Computed values

## rhombohedral InVC<sub>2</sub> (R3m)
PET-MAD-S 1.6 (machine-learned potential) results
G<sub>VRH</sub>: 44.59 GPa
isotropic Young's modulus in the Voigt–Reuss–Hill (VRH) scheme: 121.3 GPa
C<sub>11</sub>: 229.5 GPa
C<sub>12</sub>: 124.6 GPa
C<sub>13</sub>: 93.62 GPa
C<sub>33</sub>: 221.8 GPa

## orthorhombic TiVW<sub>2</sub>N<sub>2</sub> (C222<sub>1</sub>)
r2SCAN results
cell volume per atom: 12 Å³ per atom

## trigonal Cd<sub>2</sub>SSe (P3m1)
HSE06 results
theoretical smallest direct gap: 1.782 eV

## matlockite (PbFCl) (P4/nmm)
LDA results
remark: doubtful
directionally averaged hole effective mass (harmonic mean): 0.887 m_0

## rhombohedral NiPtF<sub>6</sub> (R-3), (0001)-plane biaxial strain: -1.5%
PET-OMat-S (machine-learned potential) results
total energy per atom referenced to zero strain: 0.817 meV per atom
average in-plane normal stress (+ tensile, − compressive): -0.721 GPa

## trigonal CoCuAl<sub>3</sub> (P3m1), (11-20)-plane biaxial strain: +2%
EAM (force field) results
cell volume per atom: 16 Å³ per atom

## NiAg2Al3 (P4/mmm), -1.5% biaxial strain in the (001) plane
PBEsol results
cell volume per atom: 15 Å³ per atom

## rhombohedral HfTiBN (R3m), (0001)-plane biaxial strain: -0.5%
PET-MAD-S 1.6 (machine-learned potential) results
cell volume per atom: 12 Å³ per atom